Simulation summary

We ran optB88-vdW//rev-vdW-DF2 on dissociation of adsorbed SiFI3 into SiI3* and F* on Si-terminated NiSi2(111) (remark: the same calculation in rev-vdW-DF2 missed its lab check; the path may rise further; only an estimate, as no saddle converged) and found that its activation energy (E_a) relative to the adsorbed reactant state is 0.34 eV and its transition-state level on the energy profile, with the gas-phase reactant as zero is -0.47 eV. We ran RPBE//rev-vdW-DF2 on the reaction COH* → OH* + C* on Si-terminated C54-TiSi2(111) and found that its activation energy (E_a) relative to the adsorbed reactant state is 0.27 eV. When the reaction Ti(CH3NCH2)(N(CH3)2)2(Cp)* → Ti(N(CH3)2)2(Cp)* + CH3NCH2* on N/Ti-terminated TiN(100) is calculated with rev-vdW-DF2 (remark: this method missed its lab check), the activation energy (E_a) relative to the adsorbed reactant state is 1.55 eV. When the reaction Ru(CH2CHCHCH)(PhEt)* → Ru(PhEt)* + CH2CHCHCH* on Ru(10-11) (PhEt: ethylbenzene) is calculated with r2SCAN+rVV10//rev-vdW-DF2 (remark: the same calculation in rev-vdW-DF2 missed its lab check; the saddle has no imaginary mode on a rigid slab; the barrier may be too low, as DFT didn't follow the whole path), the activation energy (E_a) relative to the adsorbed reactant state is 0.28 eV. When SiH(ads) → H(ads) + Si(ads) on PtSi(011) (Si termination, cell axes b < a < c) is calculated with RPBE//rev-vdW-DF2, the activation energy (E_a) relative to the adsorbed reactant state is 0.46 eV. When the reaction Al(Me-amd)(C2H5)* → Al(C2H5)* + Me-amd* on Al-terminated RuAl(100) (Me-amd: N,N'-dimethylacetamidinate) is calculated with optB88-vdW//rev-vdW-DF2 (remark: the same calculation in rev-vdW-DF2 missed its lab check), the activation energy (E_a) relative to the adsorbed reactant state is 0.76 eV. When the reaction Ta(CH3C(CH2)(CH3)N)(N(CH3)2)3* → Ta(N(CH3)2)3* + CH3C(CH2)(CH3)N* on Si-terminated TaSi2(10-12) is calculated with RPBE//rev-vdW-DF2 (remark: the barrier may be far too high, as the path may not begin at the reactant's lowest pose), the activation energy (E_a) relative to the adsorbed reactant state is 2.77 eV. When the H-transfer step from adsorbed CH3CH2CH2C to the Ir(111) surface, CH3CH2CH2C* → CH2CH2CH2C* + H* is calculated with r2SCAN+rVV10//rev-vdW-DF2 (remark: the same calculation in rev-vdW-DF2 missed its lab check), the activation energy (E_a) relative to the adsorbed reactant state is 0.61 eV. We ran r2SCAN+rVV10//rev-vdW-DF2 on the reaction AlH2(hfac)* → AlH(hfac)* + H* on Al-terminated θ-CuAl2(001) (hfac: hexafluoroacetylacetonate) (remark: the same calculation in rev-vdW-DF2 missed its lab check) and found that its activation energy (E_a) relative to the adsorbed reactant state is 0.34 eV and its transition-state level on the energy profile, with the gas-phase reactant as zero is -2.69 eV. We ran r2SCAN+rVV10//rev-vdW-DF2 on the O-transfer step from adsorbed CO2 to the Co(0001) surface, CO2* → CO* + O* (remark: the same calculation in rev-vdW-DF2 missed its lab check) and found that its activation energy (E_a) relative to the adsorbed reactant state is 0.09 eV and its transition-state level on the energy profile, with the gas-phase reactant as zero is -0.14 eV. We ran r2SCAN+rVV10//rev-vdW-DF2 on the reaction Mo((CH3)3CN)N* → Mo((CH3)3CN)* + N* on Mo/N-terminated β-Mo2N(001) (remark: the same calculation in rev-vdW-DF2 missed its lab check; the program warned about an electronic state) and found that its activation energy (E_a) relative to the adsorbed reactant state is 1.13 eV. When the reaction Rh(acac)(CO)2* → Rh(CO)2* + acac* on Si-terminated MnP-type RhSi(011) (axes b < a < c) (acac: acetylacetonate) is calculated with r2SCAN+rVV10//rev-vdW-DF2 (remark: the same calculation in rev-vdW-DF2 missed its lab check), the activation energy (E_a) relative to the adsorbed reactant state is 0.17 eV and the transition-state level on the energy profile, with the gas-phase reactant as zero is -3.12 eV. When the reaction CH3OH* → CH3* + OH* on Rh(111) precovered with 6.0 CO per nm² (1.01 nm² cell) is calculated with optB88-vdW//rev-vdW-DF2 (remark: the same calculation in rev-vdW-DF2 missed its lab check on clean surfaces' barriers), the activation energy (E_a) relative to the adsorbed reactant state is 1.69 eV, the reverse reaction barrier with respect to separately adsorbed products is 1.47 eV, the transition-state level on the energy profile, with the gas-phase reactant as zero is 0.54 eV and the change in apparent activation energy relative to the clean surface, both measured from the gas phase is -0.59 eV. When the reaction CNH2* → CNH* + H* on Mo(111) is calculated with r2SCAN+rVV10//rev-vdW-DF2 (remark: the same calculation in rev-vdW-DF2 missed its lab check), the activation energy (E_a) relative to the adsorbed reactant state is 0.97 eV. We ran rev-vdW-DF2 on dissociation of adsorbed MoCl5 into MoCl4* and Cl* on Si-terminated Mo3Si(110) (remark: this method missed its lab check; the saddle has no imaginary mode on a rigid slab; it probably has a faster way to split) and found that its activation energy (E_a) relative to the adsorbed reactant state is 0.19 eV and its transition-state level on the energy profile, with the gas-phase reactant as zero is -3.53 eV. When the reaction CHCHCHCCH* → CHCHCHC* + CH* on Co/Si-terminated CoSi(100) is calculated with r2SCAN+rVV10//rev-vdW-DF2 (remark: the same calculation in rev-vdW-DF2 missed its lab check; the slab's lower magnetic state isn't used), the activation energy (E_a) relative to the adsorbed reactant state is 1.37 eV. When cyclo[C(CH2)CCHCHCH]* + * → cyclo[C(CH)CCHCHCH]* + H* over Pt(111) is calculated with RPBE//rev-vdW-DF2, the activation energy (E_a) relative to the adsorbed reactant state is 0.88 eV. We ran RPBE//rev-vdW-DF2 on the reaction CH3C* → CH2C* + H* on Al/Rh-terminated RhAl(110) and found that its activation energy (E_a) relative to the adsorbed reactant state is 0.87 eV. When the dissociation of Ta(NH2)Br* into Ta(NH2)* and Br* on N-terminated ε-TaN(10-11) is calculated with rev-vdW-DF2 (remark: this method missed its lab check), the activation energy (E_a) relative to the adsorbed reactant state is 0.62 eV. We ran r2SCAN+rVV10//rev-vdW-DF2 on the surface reaction cyclo[CH(SiH3)CHCHCHCH](ads) → cyclo[CH(SiH2)CHCHCHCH](ads) + H(ads) on CoSi2(110) with mixed Co/Si termination (remark: the same calculation in rev-vdW-DF2 missed its lab check; it probably has a faster way to split; DFT didn't follow the whole path) and found that its activation energy (E_a) relative to the adsorbed reactant state is 0.21 eV and its transition-state level on the energy profile, with the gas-phase reactant as zero is -1.49 eV. We ran rev-vdW-DF2 on the reaction BF3* → BF2* + F* on W(110) (remark: this method missed its lab check) and found that its activation energy (E_a) relative to the adsorbed reactant state is 0.32 eV and its transition-state level on the energy profile, with the gas-phase reactant as zero is -0.31 eV. When the surface step SiHCH3(ads) → CH3(ads) + SiH(ads) on CsCl-structured RuSi(110) with mixed Ru/Si termination is calculated with r2SCAN+rVV10//rev-vdW-DF2 (remark: the same calculation in rev-vdW-DF2 missed its lab check), the activation energy (E_a) relative to the adsorbed reactant state is 1.26 eV. When AlH2F(ads) → AlHF(ads) + H(ads) on NiAl(110) with mixed Al/Ni termination is calculated with rev-vdW-DF2 (remark: this method missed its lab check), the activation energy (E_a) relative to the adsorbed reactant state is 0.09 eV and the transition-state level on the energy profile, with the gas-phase reactant as zero is -1.91 eV. We ran RPBE//rev-vdW-DF2 on the dissociation of adsorbed TiBr into adsorbed Ti and Br on Al-terminated Al3Ti(110) (remark: the program warned about an electronic state; the saddle has no imaginary mode on a rigid slab) and found that its activation energy (E_a) relative to the adsorbed reactant state is 1.31 eV. When Al(CH3)ClI_ad → Al(CH3)Cl_ad + I_ad on Al-terminated γ-TiAl (110) is calculated with RPBE//rev-vdW-DF2, the activation energy (E_a) relative to the adsorbed reactant state is 0.04 eV and the transition-state level on the energy profile, with the gas-phase reactant as zero is -0.95 eV. When the reaction Ta(Cp)* → Ta* + (Cp)* on Al-terminated Al3Ta(110) is calculated with rev-vdW-DF2 (remark: this method missed its lab check), the activation energy (E_a) relative to the adsorbed reactant state is 2.62 eV. We ran optB88-vdW//rev-vdW-DF2 on splitting of chemisorbed W(OH)Cl4 into adsorbed WOCl4 and a hydrogen adatom on Si-terminated WSi2(112) with the tetragonal structure (remark: the same calculation in rev-vdW-DF2 missed its lab check; the surface itself rearranges; only an estimate, as no saddle converged) and found that its activation energy (E_a) relative to the adsorbed reactant state is 0.92 eV. We ran RPBE//rev-vdW-DF2 on the elementary step Ir(C2H4)2* → Ir(C2H4)* + C2H4* on IrAl(110) with mixed Al/Ir termination and found that its activation energy (E_a) relative to the adsorbed reactant state is 0.85 eV. We ran RPBE//rev-vdW-DF2 on the reaction AlCpI* → Al(Cp)* + I* on Al/Sc-terminated Al3Sc(111) and found that its activation energy (E_a) relative to the adsorbed reactant state is 0.14 eV. We ran optB88-vdW//rev-vdW-DF2 on CHCHCHCHCHC* → CHCHCH* + CHCHC* on Si-terminated tetragonal MoSi2(112) (remark: the same calculation in rev-vdW-DF2 missed its lab check) and found that its activation energy (E_a) relative to the adsorbed reactant state is 1.51 eV. When the reaction CHCO* → CHC* + O* on Cu(111) is calculated with RPBE//rev-vdW-DF2, the activation energy (E_a) relative to the adsorbed reactant state is 2.72 eV. When the reaction Ni(PF3)* → Ni* + PF3* on Ni-terminated δ-Ni2Si(100) (axes b < a < c) is calculated with r2SCAN+rVV10//rev-vdW-DF2 (remark: the same calculation in rev-vdW-DF2 missed its lab check), the activation energy (E_a) relative to the adsorbed reactant state is 0.66 eV.